Simulation summary

At the rVV10 level, triclinic SbSe11Cl6 (space group P1) (middle pair) shows a closest separation of the Sb atom pair of 3.829 Å.